First-principles data

TiSi2O6 [C2/c, no. 15], (1 0 -1) surface / r2SCAN+rVV10 / γ_surf 1.19 J/m2
Cu16MgHg7Ge8S32 [Cm, no. 8] / r2SCANh / computed bandgap energy 1.15 eV
NaRu2Ga2C [P4/mmm, no. 123] / r2SCAN / atomic volume 15.4 Å3/atom
V2IrB2 [Pnnm, no. 58], (2 2 1) surface / r2SCAN / γ_surf 2.82 J/m2